Calculated properties

With DFT-PBE, we obtain for the (11-20) face of PtCoSi4 (R-3m) (3.9 Å film) a DOS within ~0.2 eV of EF of 0.429 states/eV per atom.

Calculations on the (100) face of GeSi2C2Sn (Imm2) (6.2 Å film) with DFT-PBEsol (remark: doubtful) yield a DOS within ~0.2 eV of EF of 0.277 states/eV per atom.

Calculations on the (100) face of PdNiSi2 (Pmn21) (10.1 Å film) with r2SCAN+rVV10 yield a DOS within ~0.2 eV of EF of 0.363 states/eV per atom.

With DFT-PBE, we obtain for a (110) film of LiRuGa2 (about 11 Å thick, with Si for the outermost Ga) a DOS within ~0.2 eV of EF of 0.434 states/eV per atom.

With DFT-PBE, we obtain for the (001) face of TaB (Fm-3m) (18.4 Å film) a DOS within ~0.2 eV of EF of 0.186 states/eV per atom.

Calculations on Ni2Au (C2/m) with DFT-PBE yield a DOS within ~0.2 eV of EF of 1.548 states/eV per atom, an electron spin polarization in an energy window around EF of -75.08 % and a maximum local spin moment of 0.714 μB.

Calculations on the (100) surface of MoGeSi (Cmmm) (4.6 Å film) with optB88-vdW yield a DOS within ~0.2 eV of EF of 0.653 states/eV per atom.

Calculations on the (001) face of Ta2NbSi6 (C222) (19.7 Å film) with rev-vdW-DF2 yield a DOS within ~0.2 eV of EF of 0.557 states/eV per atom.